Calculated properties

Mg2SSe in Pmmn, (010) surface, 16.0 Å film / optB86b-vdW / E<sub>vac</sub> − E<sub>CBM</sub> 3.13 eV
I<sub>2</sub>Mg<sub>2</sub>Se in P-3m1, two-dimensional crystal, thickness 1 layer / r²SCAN+D3(BJ) / E<sub>vac</sub> − E<sub>CBM</sub> 3.20 eV
BrF<sub>3</sub>RbSb(010) slab in P-1, 6.8 Å thick film / SOGGA / E<sub>vac</sub> − E<sub>CBM</sub> 2.10 eV
In2AlN2As in Imm2, (100) surface, 9.2 Å film / HSE06 / E<sub>vac</sub> − E<sub>CBM</sub> 4.34 eV
orthorhombic CrGdO<sub>3</sub>(001) slab, 10.5 Å thick film / r2SCAN (remark: not the ground state) / E<sub>vac</sub> − E<sub>CBM</sub> 3.11 eV
ScCuSe2 in P3m1, (11-20) surface, 3.9 Å film / HISS / E<sub>vac</sub> − E<sub>CBM</sub> 3.46 eV
wurtzite LiBr in P63mc, (10-10) surface, 14.3 Å film / PBEsol / E<sub>vac</sub> − E<sub>CBM</sub> 2.23 eV
Cs2RuO2Cl4 in I4/mmm, (100) surface, 14.5 Å film / r²SCAN+rVV10 / E<sub>vac</sub> − E<sub>CBM</sub> 5.26 eV
Mo<sub>2</sub>S<sub>2</sub>SeTe in Pm, two-dimensional crystal, 2 monolayers / r2SCAN (remark: doubtful) / E<sub>vac</sub> − E<sub>CBM</sub> 3.79 eV
CoTeO3 in Pnma, (001) surface, 10.5 Å film / PBEsol (remark: not the ground state) / E<sub>vac</sub> − E<sub>CBM</sub> 4.50 eV
AlCrF<sub>6</sub>(11-20) slab in R-3, 12.4 Å thick film / r²SCAN+rVV10 / E<sub>vac</sub> − E<sub>CBM</sub> 6.28 eV
CdPb<sub>2</sub>SeTe<sub>2</sub>(010) slab in Imm2, 9.3 Å thick film / HSE06 / E<sub>vac</sub> − E<sub>CBM</sub> 3.81 eV
Ga<sub>2</sub>Te<sub>5</sub> in Cmc2<sub>1</sub>, two-dimensional crystal, 2 monolayers / HLE16 (remark: doubtful) / E<sub>vac</sub> − E<sub>CBM</sub> 4.88 eV
Mg3ZnO4 in P4/nmm, (100) surface, 6.0 Å film / vdW-DF3-opt2 / E<sub>vac</sub> − E<sub>CBM</sub> 3.67 eV
Ge<sub>6</sub>Se<sub>8</sub>Sn, neutral vacancy on the Se sublattice (next to 2 Ge and 1 Sn) in a sheet, 30-atom supercell / HISS / E<sub>vac</sub> − E<sub>CBM</sub> 4.37 eV
Mg2Cd3STe4 in R3m, (11-20) surface, 6.7 Å film / TM / E<sub>vac</sub> − E<sub>CBM</sub> 3.46 eV